Computed values

Q: What does r2SCAN-L give for Ti3Pd2PtGe2Si (space group Amm2)?
A: The enthalpy of mixing ΔH_mix from the P-62m end members Ti3Pd3Ge2Si and Ti3Pt3Ge2Si is -4.694 meV atom⁻¹.